DFT results

r²SCAN predicts that neutral N at an interstitial site in Al6Ga2Ru (P31m) (27-atom cell, from the pure elements) has a defect formation enthalpy ΔH_f of -0.59 eV.
HSE predicts that the (10-10) surface of Cd5ZnSe6 (P31m) (12.8 Å film) has a calculated band-gap energy of 2.24 eV.